Calculated properties

| Compound | Symmetry | Method | Volume [Å3/atom] |
|---|---|---|---|
| Cr3C6Sb2Te2 | P-3m1, No. 164 | r2SCAN | 18.7 |